First-principles data

harmonic transition-state theory on r2SCAN+rVV10//rev-vdW-DF2 predicts that dissociation of adsorbed CH₃CCH into CH₂CCH* and H* on Al-terminated RuAl(100) (remark: the same calculation in rev-vdW-DF2 missed its lab check on barriers; the program warned about an electronic state) has a log10(kf/s⁻¹) at 200 °C of -1.8, a log10(kf/s⁻¹) at 300 °C of 0.7 and a log10(kf/s⁻¹) at 400 °C of 2.5.